Calculated properties

monoclinic strontium aluminum niobate (Sr2AlNbO6) (C2/m)
functional: PBEsol
mean distance between the aluminum site and the 6 closest atoms: 1.909 Å

rhombohedral Pd2CuSn4 (R-3m)
functional: PBEsol
bulk modulus B0: 96 GPa